DFT results

* ordered Hg$_{0.5}$Zn$_{0.5}$Se (space group P3m1): optB88-vdW average volume per atom 26.5 Å³ per atom